Within r2SCAN+rVV10, SrSb₃ (space group No. 221) is found to have a width of the hyperbolic energy window of 0.00 eV, a chroma C* of 6, a CIELAB lightness of 91, an a* of 0.00, a b* of 6 and a lowest of the three principal plasma energies of 7.15 eV. PdP2 (space group R-3) was studied in r²SCAN, where its cell volume per atom equals 18 Å³/atom. PbLa2S4 (space group P-4) was studied in r2SCAN+rVV10, where its cell volume per atom equals 24 Å³/atom. Within HSE, KF₃ (space group No. 166) is found to have a calculated smallest direct gap of 4.32 eV. Within DD-r2SCANH with spin-orbit coupling, BaMgH₂F₂ (space group No. 36) is found to have a calculated VBM–CBM gap of 5.3 eV. Within r²SCAN, Mg₂CrB₆ (space group No. 191) is found to have a density of 3.40 g cm⁻³, an E_coh per atom of 5.14 eV per atom and a density of states at the Fermi level of 0.23 per eV per atom. Na₂SiO₃ (space group No. 36) was studied in r2SCAN+rVV10 (remark: without LO-TO splitting), where its top zone-centre optical mode equals 1025 cm⁻¹. TlSbTe₂ (space group No. 194) was studied in r²SCAN, where its formation energy from the elements equals -0.2 eV per atom.